Simulation summary

- VRuIrGa (F-43m): r2SCAN meta-GGA density of states within about 0.2 eV of the Fermi level 0.679 states/eV per atom, mean Fermi velocity 1.778 10⁵ m/s, spin polarisation near the Fermi level 97.01 %, largest spin moment on one atom 1.081 μB